Calculated properties

Formula & Space group & Theory & Remark & Energy of mixing from MgSn2As2 and MgPb2As2 in the R-3m structure [meV/atom] \\
\hline
MgSnPbAs2 & Cm & OFR2 & doubtful: it includes the strain energy of another functional's geometry & 4.322 \\